Computed values

Within ωB97M-V//ωB97X-D3(BJ), the gas-phase dissociative ionization e⁻ + MoCp(NH2) → Mo(NH2)⁺ + Cp + 2 e⁻ (remark: not checked against measurements) is found to have a thermochemical reaction threshold ΔE(0 K) of 10.61 eV.
the gas-phase dissociative electron attachment e⁻ + HfCl(OMe)2 → Hf(OMe)2 + Cl⁻ was studied in r²SCAN-D4//ωB97X-D3(BJ) (remark: not checked against measurements), where its thermochemical reaction threshold ΔE(0 K) equals 2.05 eV.
Within CCSD(T)//ωB97X-D3(BJ), the reaction Cr(PF$_3$)(g) + e⁻ → Cr⁺(g) + PF$_3$(g) + 2e⁻ (remark: not checked against measurements) is found to have a thermochemical reaction threshold ΔE(0 K) of 6.82 eV.
Within CCSD(T)//ωB97X-D3(BJ), the electron-induced dipolar dissociation of gaseous WOS$_2$ into O⁻ and WS$_2$⁺ (remark: not checked against measurements; some of this molecule's thresholds have a large triples correction) is found to have a thermochemical reaction threshold ΔE(0 K) of 13.11 eV.
Within ωB97M-V//ωB97X-D3(BJ), the gas-phase dissociative electron attachment e⁻ + tBuSH → tBu⁻ + SH (parent molecule: tert-butanethiol) (remark: not checked against measurements) is found to have a thermochemical reaction threshold ΔE(0 K) of 3.18 eV.
Br atom elimination from CHClBr upon gas-phase electron capture to leave the CHCl⁻ anion was studied in B2GP-PLYP-D3(BJ)//ωB97X-D3(BJ) (remark: not checked against measurements), where its thermochemical reaction threshold ΔE(0 K) equals 1.76 eV.
the gas-phase dissociative ionization e⁻ + AlPhCl → AlCl⁺ + Ph + 2 e⁻ was studied in CCSD(T)//ωB97X-D3(BJ) (remark: not checked against measurements), where its thermochemical reaction threshold ΔE(0 K) equals 11.15 eV.
the gas-phase negative-ion formation process LaBr + e⁻ → Br⁻ + La was studied in PBE0-D3(BJ)//ωB97X-D3(BJ) (remark: not checked against measurements; includes a large, rough spin-orbit shift; a ground state's spin is unsure; an atom's spin-orbit lowering may be too small), where its thermochemical reaction threshold ΔE(0 K) equals 1.20 eV.
the gas-phase dissociative electron attachment e⁻ + InMe2(acac) → InMe(acac) + CH3⁻ (acac: acetylacetonato) was studied in ωB97M-V//ωB97X-D3(BJ) (remark: not checked against measurements), where its thermochemical reaction threshold ΔE(0 K) equals 2.80 eV.
the gas-phase dissociative ionization e⁻ + GaCl(NH3) → GaCl⁺ + NH3 + 2 e⁻ was studied in r²SCAN-D4//ωB97X-D3(BJ) (remark: not checked against measurements), where its thermochemical reaction threshold ΔE(0 K) equals 10.26 eV.
the gas-phase ion-pair formation e⁻ + AsH(vinyl) → AsH⁻ + C2H3⁺ + e⁻ was studied in r²SCAN-D4//ωB97X-D3(BJ) (remark: not checked against measurements), where its thermochemical reaction threshold ΔE(0 K) equals 10.63 eV.
the gas-phase dissociative electron attachment e⁻ + AlMe(Me-amd) → AlMe + Me-amd⁻ (Me-amd: N,N'-dimethylacetamidinato) was studied in CCSD(T)//ωB97X-D3(BJ) (remark: not checked against measurements), where its thermochemical reaction threshold ΔE(0 K) equals 1.62 eV.